DFT results

formula; case; method; remark; result
glassy In₂O₃; O atom (bonded to 3 In at 2.04 to 2.20 Å), defect-free, quenched sample 6; HSE06 on r2SCAN geometries; "such values missed their lab check; a learned potential made the glass"; oxygen-17 quadrupolar coupling C_Q 4.78 MHz
F-terminated 4H-SiC(000-1) (one F per surface C atom); etch step (*Si)3CF + HF(g) → (*Si)2CHF + *SiF (HF breaking the C-Si back bond), 0.98 nm² cell; RPBE//r2SCAN+rVV10; "r2SCAN+rVV10 missed its lab check on barriers; on the hexagonally stacked one of this polytype's two terraces; other bonds change too"; "forward barrier from the adsorbed state 3.52 eV; ΔE‡ measured from the separated reactants 3.56 eV; ΔE‡_rev 0.72 eV; effective activation energy Ea,eff (greatest rise from any state to any later state) 3.56 eV"